the gas-phase dissociative electron attachment e⁻ + Zr(OH)2 → Zr(OH)⁻ + OH / B2GP-PLYP-D3(BJ)//ωB97X-D3(BJ) (remark: not checked against measurements; a ground state's spin is unsure; spin-contaminated) / reaction threshold energy from thermochemistry at 0 K 5.10 eV